First-principles data

SevenNet-l3i5 (machine-learned potential) gives the (100) facet of calcium diantimonide (CaSb2) [Cmcm] (film thickness 9.1 Å) a surface energy of 0.41 J/m².